Computed values

GGA-PBEsol run on SiO₂ (amorphous, surface OSiMe3: 2.1 nm⁻², surface OH: 2.1 nm⁻²), band of the symmetric Si-O stretch of OH bonded to Si (mixed with the bend of OH bonded to Si; motion of the slab's own bonds; one mode per cell), cell area 1.5 nm² (remark: not checked against measurements; one small patch, and a learned potential made the glass; rough, from few k-points) finished: integrated IR absorption intensity per cell, summed over both in-plane polarisations = 44 km/mol
r2SCAN+rVV10 run on H-covered Si(001)-2×1, band of the bend of GeH bonded to two Si (the lower in wavenumber of 2 such; one mode per cell) at the reacting site after the step H* + H* → H2(g) (with both atoms from the first of two neighbouring top atoms that aren't dimerised (SiH-H and GeH-H); each site atom also has an outer H), 2.4 nm² cell (remark: not checked against measurements; this method's intensities are noisy on Si and Ge, and weak ones by twofold or more; the product may have lower forms) finished: absolute IR intensity A per cell (E-field perpendicular to the surface) = 0.0 km/mol